At the r²SCAN level, an O interstitial defect in W in Pm-3n, cubic (most stable site, O next to 5 W, O taken from O2 gas) (remark: this method missed its lab check on heats of solution) shows a solution energy E_sol excluding zero-point energy of -0.36 eV and a solution energy E_sol including zero-point energy of -0.30 eV.
At the PBEsol ΔSCF on r2SCAN+rVV10 geometries level, an O atom (bonded to H and C; donating an H bond to O) of intact adsorbed EtCOOH on O-covered Mo(110) (0.50 ML, threefold sites, 2×1) (coverage 0.89 per nm²) (remark: not checked against measurements) shows a core-level O 1s binding-energy shift (relative to O bonded to H and C in gaseous EtCOOH, after adding the adsorbate-free surface's work function) of -1.51 eV.
According to LAK on r2SCAN geometries, ZnO:Ga (P6_3mc, N_Ga = 8.8×10²⁰ cm⁻³, substitutional on 2.08% of the Zn sublattice) (periodic array of neutral dopants, at the undoped r2SCAN lattice, no spin-orbit coupling) (remark: not checked against measurements) has a v_doped/v_undoped (band velocity at the Fermi surface, supercell folding corrected) of 1, a spectral weight retained by the unfolded band at E_F of 99 %, a gallium admixture in the band at the Fermi energy of 1.7 % and a site-projected band weight at the Fermi surface (replaced atom, before doping) of 0.9 %.
At the PBEsol ΔSCF on r2SCAN+rVV10 geometries level, a surface Ru atom (bonded to 6 Al and 4 Ru, and to 2 C and Ru of the adsorbate; 0.3 Å above the adsorbate-free surface's top heavy atom) beside reacted RuCp2 (split into C10H9Ru (on Al and Ru) and H (on Ru)) on clean RuAl(110) (coverage 1.00 per nm²) (remark: its lab check passed, but had no case like this; other products may be lower) shows a XPS chemical shift of Ru 3d5/2 from the substrate component of 0.44 eV.